- aluminum orthoniobate (AlNbO₄) [I4̄m2]: RPA@r2SCAN E_f -2.95 eV/atom
- In4P3As [R3m]: hybrid DFT (HSE06) (remark: doubtful: it includes the strain energy of another functional's geometry) E_f -0.34 eV/atom
- CaCoS2O8 [C2/m]: AM05 (remark: doubtful: it includes the strain energy of another functional's geometry) E_f -1.63 eV/atom
- Rh₂PtCoAl₄ [R3̄m]: OFR2 E_f -0.90 eV/atom
- V₄GeSiN₂ [P6̄m2]: hybrid DFT (HSE06) (remark: doubtful: it includes the strain energy of another functional's geometry) E_f -0.78 eV/atom
- TiCoAgCu [P4mm]: r2SCAN+rVV10 E_f 0.04 eV/atom
- Mg4AuCu [I422]: hybrid DFT (HSE06) E_f -0.29 eV/atom
- Hg₄STe₃ [Cm]: DFT (r2SCAN) E_f -0.17 eV/atom